LAK + defect scattering theory gives off-center C on the Al site in Al3 Y1 in P6₃/mmc (remark: not checked against measurements; another form has nearly the same energy) a Tr(Δρ_0)/(3c) (c → 0) of 34.8 μΩ cm per at.%.

RPBE//rev-vdW-DF2 predicts that the reaction Rh(EtCp)* + H* → Rh* + EtCpH* on Rh(111) (EtCpH: 1-ethylcyclopentadiene) (remark: the saddle is only one stage's, and another may be higher; DFT didn't follow the whole path) has a barrier height from the separately adsorbed reactants of 1.76 eV.

LC-ωPBE-D3(BJ)/SMD//B3LYP-D4 predicts that the aqueous oxidation of the Ge-Si bond of Ge(SiH3)(OH)2-SiH3 (a cluster model of SiGe) by peracetic acid (3 further explicit waters, etchant at 1 mol/L, multistep oxidation) (remark: this method missed its lab check; ωB97M-V's barriers for Ge and SiGe are far above those from measured etch rates) has a free energy of activation ΔG_act (25 °C, max. rise from reactants or any prior minimum) of 87.8 kJ mol⁻¹ and a common logarithm of the transition-state theory (TST) rate per bond per second in 1 molar etchant at 25 °C of -2.6.

RPBE gives Si substituting for Ni at the coincidence interface of Si-terminated NiSi2(111) with Si-terminated 3C-SiC(111) (one antisite atom per 1.13 nm², matched at 9:13 surface cells, rotated by 13.9°, SiC strained by 2.9% and 2.9%) (remark: the same calculation in r2SCAN missed its lab check; an idealized interface, with no sites tried inside the SiC; the conductor would break within itself first) a Rice–Wang strengthening energy per antisite atom on the NiSi₂ fracture surface (positive if strengthening, negative if embrittling) of -0.39 eV.

HSE06 on r²SCAN+rVV10 geometries predicts that GaN in the flat-layer P6_3/mmc-type hexagonal structure (planarity imposed), with Zn on 6.25% and Mo on 2.08% of cation sites (stress-free, one quasi-random Ga44Zn3MoN48 cell) (remark: this method missed its lab check) has a computed band gap (counting any defect levels) of 2.0 eV.

LAK ΔSCF on r²SCAN geometries predicts that a Ga atom (neighbours O at 1.84, 1.95, 1.96 and 1.98 Å; H at 1.76 Å; nearest metal In at 2.95 Å; 1.76 Å from the defect) at an O vacancy holding one H (charge +1; as H on metal; the missing O was bonded to 1 In and 2 Ga; nearest metals Ga at 2.1 Å, In at 2.3 Å, Ga at 2.7 Å, Ga at 3.3 Å and In at 3.5 Å) in amorphous InGaO_x (In/Ga = 3/1) (remark: not checked against measurements; a learned potential made the glass; without the cell's charged background, about 0.2 eV higher per unit of positive charge) has a Ga 2p chemical shift in binding energy, referenced to the average of all Ga sites in the defect-free film of 0.26 eV.

r²SCAN predicts that an O atom (of a hydroxyl; neighbours Ga at 1.88 Å (which has 4 O), In at 2.15 Å (5 O); H at 0.993 Å; 0.99 Å from the defect) at an O vacancy holding two H (charge +2; as one H on metal and a hydroxyl; the missing O was bonded to 2 In and 2 Zn; nearest metals Zn at 1.9 Å, Zn at 2.0 Å, In at 2.3 Å, In at 2.7 Å and Ga at 3.5 Å) in InGaZnO₄ in a low-density amorphous state at 5.24 g/cm³ (remark: such values missed their lab check; a learned potential made the glass) has a ¹⁷O C_Q of 5.96 MHz and a η (EFG) of 0.77.

rev-vdW-DF2 gives the reaction Ru(C6H6)(tmm)(g) + 17/6 chd(g) → Ru(s) + 23/6 C6H6(g) + 2 C2H4(g) + 11/6 H2(g) (chd: 1,3-cyclohexadiene, tmm: trimethylenemethane) (remark: this method missed its lab check, putting depositions too far uphill) a ΔE_rxn (electronic) of -1.72 eV, a thermodynamic driving force as ΔG of reaction at 200 °C, each gas at 1 bar of -4.65 eV, a thermodynamic driving force as ΔG of reaction at 300 °C, each gas at 1 bar of -5.16 eV and a thermodynamic driving force as ΔG of reaction at 400 °C, each gas at 1 bar of -5.68 eV.